First-principles data

- MnCdI$_{4}$ (space group No. 8): r2SCAN+rVV10 ρ 4.45 g/cm^3, energy relative to competing phases 51 meV per atom, cohesive energy (E$_{coh}$) 2.48 eV per atom
- Ruddlesden–Popper Zr$_{2}$Sr$_{3}$O$_{7}$ (space group No. 36): r2SCAN volume per atom 14.8 Å^3/atom